Calculated properties

Hf$_2$AlN MAX phase, single chlorine impurity atom by LDA -> solution energy of Cl on the N site 0.46 eV, heat of solution of chlorine on the nitrogen sublattice at the solubility limit 3.04 eV, ΔV per Cl-for-N substitution 8.6 Å³
InHf3N2 [P63/mmc], dilute Cl solute by PBEsol -> solution energy of Cl on the N site 0.51 eV, heat of solution of chlorine on the nitrogen sublattice at the solubility limit 2.90 eV, ΔV per Cl-for-N substitution 10.9 Å³
HfZr4N6 [Cmcm], dilute Cl solute by r2SCAN -> solution energy of Cl on the N site -0.15 eV, heat of solution of chlorine on the nitrogen sublattice at the solubility limit 2.32 eV, ΔV per Cl-for-N substitution 11.7 Å³
HfTi$_4$N$_6$ [Cmcm, #63], single chlorine impurity atom by r2SCAN -> solution energy of Cl on the N site 1.14 eV, heat of solution of chlorine on the nitrogen sublattice at the solubility limit 3.16 eV, ΔV per Cl-for-N substitution 9.3 Å³